Simulation summary

1. GeSnC$_{2}$ in P$\bar{6}$m2: GW (G0W0@PBE) calculated bandgap energy 1.43 eV
2. cubic GeTiO$_{3}$: GGA-PBEsol Poisson's ratio (Voigt–Reuss–Hill average) 0.306, isotropic aggregate V$_{P}$ 8.001 km/s, polycrystalline transverse sound velocity 4.231 km/s, Debye temperature derived from elastic moduli 626.8 K
3. Zn$_{2}$Cd$_{2}$S$_{3}$Se in P3m1: r²SCAN Debye temperature derived from elastic moduli 255.2 K
4. Al$_{4}$Se$_{3}$S in P3m1, +3% biaxial strain in the (0001) plane, other dimensions held: PBE0@PBE calculated bandgap energy 2.53 eV
5. MgZn3O4 in Cc, -3% biaxial strain in the (001) plane: PET-OMat-S (machine-learned potential) mean atomic volume 12.0 Å³/atom
6. VWCN in I$\bar{4}$m2: AM05 magnetization M 0.03 Bohr magnetons per atom
7. TaN in P63/mmc: GGA-PBEsol min. optical phonon freq. at Γ (imag. as negative) 105.8 1/cm
8. Zn$_{2}$SSe in P3m1: GW (G0W0@PBE) calculated minimum vertical band gap 2.432 eV